| Formula | Space group | Case | Functional | Remark | Result | experiment |
|---|---|---|---|---|---|---|
| monoclinic hafnium zirconium titanium oxide Hf2ZrTiO8 | Pm, No. 6 | under uniaxial strain of +3% in the [001] direction | hybrid DFT (HSE06) | - | theoretical lowest direct bandgap 5.259 eV | - |
| VPt3 | Pm-3m | - | DFT (PBEsol) | - | elastic tensor component C12 214.6 GPa; elastic tensor component C44 155.0 GPa; maximum local spin moment 1.430 μ_B; ν_H 0.303; polycrystalline longitudinal sound velocity 4.907 km s⁻¹; v_t (polycrystal) 2.607 km s⁻¹ | VPt3 (phase not stated): ordered moment = 1 μB (for V, 1.7 K, atomically ordered) |
| monoclinic LuMg2SbO6 | C2/m, No. 12 | - | MACE-MPA-0 (machine-learned potential) | - | bulk elastic modulus 158 GPa | - |
| BaCaSnBiO6 | F-43m | at 12 GPa | MACE-MPA-0 (machine-learned potential) | - | V/N 14 A^3/atom | - |
| trigonal NiHf intermetallic | P31m, No. 157 | - | N12-SX | - | theoretical band-gap energy 0.0 eV | - |
| beta-tridymite SiO2 | P63/mmc | +0.75% shear strain between [11-20] and [0001] | mTASK | doubtful | directionally averaged hole effective mass (harmonic mean) 1.438 mₑ | - |
| SrCuSBr | P4/nmm | - | DFT (PBEsol) | without LO-TO splitting | highest optical phonon frequency at Γ 184 1/cm | - |
| monoclinic SnCd2GeP2Sb2 | C2, No. 5 | - | DFT (PBEsol) | - | enthalpy of formation 0.0 eV per atom | - |